According to MS-PBEl, Ge₄Nb₃TaZr₂ (space group #6) has a calculated energy band gap of 0.00 eV.
At the DFT-LDA level, Ba₂NiPt(112̄0) (space group #160) (4.3 Å slab) (remark: doubtful) shows a work function Φ of 2.19 eV.
According to HISS, N₈Ti₇Zr (space group #65) has a DOS near EF (about ±0.4 eV) of 0.322 states/eV per atom.
At the PET-OMat-S (machine-learned potential) level, Cd on the Hg site (CdHg) (site 2 of 5) in Hg₅S₆Zn (space group #156) (1/20 substitution) shows a ΔE_sub of -1.04 eV.
At the HSE level, Cl₂CuLi₄N (space group #71) shows a calculated energy band gap of 2.48 eV.
According to SOGGA, Pb on the Na site (PbNa) (next to 4 As, 5 Na and 3 Tl) in AsNa₂Tl (space group #11) (1/24 substitution) (remark: doubtful: it includes the strain energy of another functional's geometry) has a ΔE_sub of 0.89 eV.
According to r²SCAN, AsBa₂SbY₂ (space group #63) has a ΔHf of -1.03 eV/atom.
According to GGA-PBEsol, Al₂AsInP₂ (space group #119) has a ΔHf of -0.40 eV/atom.
According to r²SCAN, a neutral Li interstitial in Ga2Al4AsSb5 (space group Pmm2) (24-atom cell, from the pure elements) has a ΔEf of 0.30 eV.
According to WC, the (10-11) surface of Pt2NiSi4 (space group R-3m) (9.7 Å film) has a DOS near EF (about ±0.2 eV) of 0.407 states/eV per atom.
According to GGA-PBEsol, a (110) thin film of CaPd₅Sc₄ (about 9 Å thick, orientation given in the ordered crystal's axes, with barium in place of the outermost calcium) has a work function Φ of 3.10 eV.
At the HSE03 level, Bi on the Te site (BiTe) (site 1 of 3) in Cd₂Mg₂SeTe₃ (space group #160) (1/12 substitution) (remark: doubtful: a missing or small moment may come from starting with too little spin, or none) shows a total magnetic moment per cell of 0.000 μ_B and a largest local spin magnetic moment μ_spin of 0.000 μ_B.
At the r²SCAN level, P on the O site (PO) in Ba₃N₂NiO (space group #123) (1/4 substitution) shows a total magnetic moment per cell of 7 μ_B and a largest local spin magnetic moment μ_spin of 0.991 μ_B.
At the r2SCAN-L level, Sb₂TeY₃ (space group #164) shows a DOS near EF (about ±0.2 eV) of 0.322 states/eV per atom.
At the HSE level, a (100) thin film of CuO₆RhSr₂ (approximately 10 Å thick, with S on the outermost O sites) shows a magnetic moment of 0.20 μ_B/atom.
According to GGA-PBEsol, PdPt₂Si₂ (space group #127) has a ΘD (elastic) of 260.6 K.
At the rev-vdW-DF2 level, a neutral vacancy on the Se sublattice (VSe) (site 2 of 3) in Pb₄S₄Se₃Sn₃ (space group #8) (vs. pure elements, 42 atoms/cell) (remark: doubtful: it includes the strain energy of another functional's geometry) shows a ΔEf of 2.57 eV.
At the r²SCAN level, LaSeTeTl (space group #160) shows a cell volume per atom of 35.3 Å^3/atom.
At the GGA-PBEsol level, CuMgPdZr(110) (space group #216) (6.8 Å slab) (remark: doubtful) shows a DOS near EF (about ±0.2 eV) of 0.633 states/eV per atom.
According to HSE, a neutral vacancy on the N sublattice (VN) in HfN₂Zr (space group #187) (vs. pure elements, 48 atoms/cell) (remark: doubtful: it includes the strain energy of another functional's geometry) has a ΔEf of 3.46 eV.
According to r2SCAN+rVV10, C₇Hf₂Nb₂Ta₃ (space group #166) has a DOS near EF (about ±0.4 eV) of 0.277 states/eV per atom.
At the GGA-PBEsol level, Fe on the Ni site (FeNi) (5-fold site) in As₄CoNi₃Y₂ (space group #21) (1/9 substitution) (remark: doubtful: it relaxed to a cell whose proportions differ from the given one's by over 8%) shows a DOS near EF (about ±0.4 eV) of 0.545 states/eV per atom, a spin polarization near the Fermi level of -14.25 %, a total magnetic moment per cell of 2.295 μ_B and a largest local spin magnetic moment μ_spin of 0.688 μ_B.
According to r2SCAN+D3(BJ)-ATM, Sr4Ti4O11 (space group Pmm2) (remark: doubtful: it includes the strain energy of another functional's geometry) has a ΔHf of -3.36 eV/atom.
At the PBEsol+D3 level, As₅GaIn₄(100) (space group #82) (19.0 Å slab) (remark: doubtful: it includes the strain energy of another functional's geometry) shows a surface energy σ of 0.96 J/m².